## HfFeBC (P4/nmm, no. 129)
DFT (r2SCAN) results
absolute value of the spin moment μS at the Fe site (SOC included): 1.73 μ_B

## NaNpSn2I8 (sodium neptunium tin iodide) (P2/m, no. 10)
r2SCAN+U results
absolute value of the spin moment μS at the Np site (SOC included): 3.74 μ_B
total spin magnetic moment with spin-orbit coupling: 3.89 μB per formula unit